{"formula": "rock-salt plutonium arsenide", "xc": "rMS-RPBEl", "remark": "doubtful: it includes the strain energy of another functional's geometry", "formation energy [eV per atom]": -1.16}
{"formula": "InTi3S6(11-20) slab", "sg": "R-3", "case": "8.7 Å film", "xc": "r²SCAN+D3(BJ)-ATM", "calculated band gap [eV]": 0.00}
{"formula": "Ti2ZrMoTe8", "sg": "P2/m", "case": "sheet, 2 layers", "xc": "HISS", "remark": "not the ground state", "magnetic moment [μB per atom]": 0.22}
{"formula": "Au4Pd3(010) slab", "sg": "Immm", "case": "7.9 Å film", "xc": "r2SCAN", "work function [eV]": 5.16}
{"formula": "Sn2Nb(001) slab", "sg": "I4/mmm", "case": "9.3 Å film", "xc": "HSE06", "work function [eV]": 3.93}
{"formula": "radium oxide(11-20) slab", "sg": "P6_3/mmc", "case": "7.8 Å film", "xc": "r2SCAN", "electron affinity [eV]": 0.68}
{"formula": "TiGeTe4", "sg": "Cmc2_1", "case": "two-dimensional structure, 1 layer", "xc": "HSE06+D3(BJ)", "ionization energy [eV]": 4.95}
{"formula": "Cs2LuAgBr6", "sg": "Fm-3m", "case": "neutral Cs vacancy, 30-atom cell, from the pure elements", "xc": "optB88-vdW", "remark": "doubtful: it includes the strain energy of another functional's geometry", "formation energy [eV]": 5.68}